First-principles data

orthorhombic YSBr (#59) by optB86b-vdW → E_form -2.10 eV atom⁻¹